Computed values

Within r2SCAN, O3PdTe [P2_1/m] is found to have a m_h* (harmonic average over directions) of 1.531 m₀ and a median energy of optical transitions of 5.306 eV.
Within SCAN, LaLuMgO4 [Aem2] (remark: doubtful) is found to have a m_h* (harmonic average over directions) of 1.849 m₀.